First-principles data

Calculations on CsRu$_2$P$_2$ (001) in I4/mmm, no. 139 with RPBE yield an adsorption energy of H by RPBE of 0.06 eV, an adsorption energy of CO by RPBE of -0.16 eV and an adsorption energy of H less that of CO by RPBE of 0.22 eV.